Formula & Case & Functional & Remark & Intrinsic switching field from the maximum slope of the energy path, forward [MV/cm] & Ideal coercive field from the steepest point of the switching energy profile, backward [MV/cm] \\
\hline
polar orthorhombic (Pca21) ZrO2 with In on 6.25% of the cation sites and Ta on 6.25% of the cation sites & stress-free, one quasi-random Zr28In2Ta2O64 cell, uniform polarization reversal with oxygen crossing the cation planes, through Pbcm & DFT-LDA & the same calculation in r2SCAN+rVV10 missed its lab check; real films switch at far lower fields & 14.5 & 14.4 \\
Pca2₁ HfO2 with 3.12% Ca on cation sites, compensated by vacancies on 1.56% of O sites & +2% biaxially strained (001) film, disorder represented by a single Hf31CaO63 SQS, concerted polarization flip, polar and spacer layers exchanging roles & GGA-PBEsol & the same calculation in r2SCAN+rVV10 missed its lab check; real films switch at far lower fields & 24.4 & 16.4 \\
polar orthorhombic (Pca21) HfO2 with Y on 12.5% of the cation sites and compensating vacancies on 3.12% of the O sites & stress-free, one quasi-random Hf28Y4O62 cell, uniform polarization reversal with oxygen crossing the cation planes, through Pbcm & DFT-LDA & the same calculation in r2SCAN+rVV10 missed its lab check; real films switch at far lower fields & 23.1 & 29.6 \\
wurtzite AlN with Sc on 16.7% of the cation sites, with the dopants confined to every second basal plane & stress-free, Al40Sc8N48 cell, uniform polarization reversal through the layered hexagonal structure & r2SCAN+rVV10 & this method missed its lab check; real films switch at far lower fields & 23.0 & 23.0 \\
polar orthorhombic (Pca21) HfO2 with Al on 6.25% of the cation sites and compensating vacancies on 1.56% of the O sites, with the dopants filling adjacent cation planes in turn, normal to the polar phase's c axis & stress-free, Hf30Al2O63 cell, uniform polarization reversal with oxygen crossing the cation planes, through Pbcm & GGA-PBEsol & the same calculation in r2SCAN+rVV10 missed its lab check; real films switch at far lower fields & 14.5 & 14.5 \\
cerium-doped ZrO2 in the polar Pca2_1 phase, Ce on 6.25% of cation sites & (111) film with εxx = εyy = -2% in the film plane, one Zr30Ce2O64 SQS supercell, all polar units switched together via the tetragonal phase & DFT-LDA & the same calculation in r2SCAN+rVV10 missed its lab check; real films switch at far lower fields & 11.0 & 8.6 \\
cerium-doped ZrO2 in the polar Pca2_1 phase, Ce on 9.38% of cation sites & fully relaxed, one Zr29Ce3O64 SQS, uniform shift-across (SA) switching path through Pbcm, O passing through the cation planes & DFT-LDA & the same calculation in r2SCAN+rVV10 missed its lab check; real films switch at far lower fields & 14.0 & 13.8 \\
wurtzite Al0.75Sc0.25N with 16.7% Ga on the cation sublattice & (0001) film, 0% biaxial strain, Al28Sc12Ga8N48 SQS cell, homogeneous polarization switching via the h-BN-like structure & DFT-LDA & the same calculation in r2SCAN+rVV10 missed its lab check; real films switch at far lower fields & 26.6 & 26.3 \\
La–Gd co-doped polar o-phase ZrO2 (Pca2_1) with La on 3.12% and Gd on 3.12% of cation sites, compensated by vacancies on 1.56% of O sites & zero stress, one Zr30LaGdO63 SQS supercell, coherent switching path through the t-phase & r2SCAN+rVV10 & this method missed its lab check; real films switch at far lower fields & 8.0 & 4.9 \\
Pca2₁ Hf0.5Zr0.5O2 with 6.25% Co on cation sites, compensated by vacancies on 3.12% of O sites & stress-free, one SQS (Hf15Zr15Co2O62), homogeneous switching, polar layers become spacers and spacers become polar & r2SCAN+rVV10 & this method missed its lab check; real films switch at far lower fields & 9.8 & 4.7 \\
polar orthorhombic (Pca21) ZrO2 with Gd on 6.25% of the cation sites, Ce on 3.12% of the cation sites and compensating vacancies on 1.56% of the O sites & stress-free, one quasi-random Zr29Gd2CeO63 cell, uniform polarization reversal with the polar and spacer layers swapping roles & r2SCAN+rVV10 & this method missed its lab check; real films switch at far lower fields & 7.0 & 4.1 \\
wurtzite AlN with Zn on 8.33% of the cation sites and Si on 8.33% of the cation sites & (0001) film at 0% biaxial strain, one quasi-random Al40Zn4Si4N48 cell, uniform polarization reversal through the layered hexagonal structure & DFT-LDA & the same calculation in r2SCAN+rVV10 missed its lab check; real films switch at far lower fields & 37.3 & 38.0 \\
polar orthorhombic (Pca21) ZrO2 with Mg on 3.12% of the cation sites and compensating vacancies on 1.56% of the O sites & (001) film at 0% biaxial strain, one quasi-random Zr31MgO63 cell, uniform polarization reversal through the tetragonal structure & GGA-PBEsol & the same calculation in r2SCAN+rVV10 missed its lab check; real films switch at far lower fields & 8.6 & 7.0 \\
wurtzite GaN with Mg on 25% of the cation sites and Nb on 12.5% of the cation sites & stress-free, one quasi-random Ga30Mg12Nb6N48 cell, uniform polarization reversal through the layered hexagonal structure & r²SCAN & the same calculation in r2SCAN+rVV10 missed its lab check; real films switch at far lower fields & 23.3 & 22.6 \\
tellurium-doped HfO2 in the polar Pca2_1 phase, Te on 6.25% of cation sites & stress-free, one SQS (Hf30Te2O64), homogeneous switching, polar layers become spacers and spacers become polar & DFT-LDA & the same calculation in r2SCAN+rVV10 missed its lab check; real films switch at far lower fields & 19.7 & 19.7 \\
wz-GaN:Zn,Ta with 8.33% Zn and 4.17% Ta as percentages of all cation sites & fully relaxed, one Ga42Zn4Ta2N48 SQS, uniform switching through the layered hexagonal (P6_3/mmc) structure & r2SCAN+rVV10 & this method missed its lab check; real films switch at far lower fields & 33.9 & 34.8 \\
wurtzite GaN with Sc on 45.8% of the cation sites & stress-free, one quasi-random Ga26Sc22N48 cell, uniform polarization reversal through the layered hexagonal structure & r²SCAN & the same calculation in r2SCAN+rVV10 missed its lab check; real films switch at far lower fields & 11.8 & 12.0 \\
Sc-substituted wurtzite GaN (16.7% of all cation sites) with neighboring c-plane cation layers filled one by one & no applied stress, Ga40Sc8N48 supercell, polarization reversed uniformly by way of the layered hexagonal phase & GGA-PBEsol & the same calculation in r2SCAN+rVV10 missed its lab check; real films switch at far lower fields & 35.6 & 35.7 \\
wurtzite GaN with 4.17% B on the cation sublattice & (0001) film, +3% biaxial strain, Ga46B2N48 SQS cell, homogeneous polarization switching via the h-BN-like structure & r²SCAN & the same calculation in r2SCAN+rVV10 missed its lab check; real films switch at far lower fields & 35.8 & 35.9 \\
wurtzite GaN with 8.33% Nd on the cation sublattice & fully relaxed, one Ga44Nd4N48 SQS, uniform switching through the layered hexagonal (P6_3/mmc) structure & r2SCAN+rVV10 & this method missed its lab check; real films switch at far lower fields & 36.6 & 36.3 \\
La–Si co-doped polar o-phase ZrO2 (Pca2_1) with La on 6.25% and Si on 3.12% of cation sites, compensated by vacancies on 1.56% of O sites & fully relaxed, one Zr29La2SiO63 SQS, uniform shift-across (SA) switching path through Pbcm, O passing through the cation planes & r²SCAN & the same calculation in r2SCAN+rVV10 missed its lab check; real films switch at far lower fields & 18.5 & 21.4 \\
Pca2₁ HfO2 with 6.25% Yb on cation sites, compensated by vacancies on 1.56% of O sites & fully relaxed, one Hf30Yb2O63 SQS, uniform shift-across (SA) switching path through Pbcm, O passing through the cation planes & r2SCAN+rVV10 & this method missed its lab check; real films switch at far lower fields & 18.9 & 17.8 \\
Y–Sc co-doped polar o-phase ZrO2 (Pca2_1) with Y on 3.12% and Sc on 3.12% of cation sites, compensated by vacancies on 1.56% of O sites & fully relaxed, one Zr30YScO63 SQS, uniform shift-across (SA) switching path through Pbcm, O passing through the cation planes & DFT-LDA & the same calculation in r2SCAN+rVV10 missed its lab check; real films switch at far lower fields & 15.7 & 14.9 \\
orthorhombic Pca2_1 HfO2:Si with Si on 6.25% of cation sites and the dopants put into adjacent cation planes in turn, the planes normal to the polar phase's c axis & mechanically free Hf30Si2O64 cell, single-domain switching, spacer layers turning polar and polar layers nonpolar & DFT-LDA & the same calculation in r2SCAN+rVV10 missed its lab check; another path to the same state is lower; real films switch at far lower fields & 18.5 & 18.2 \\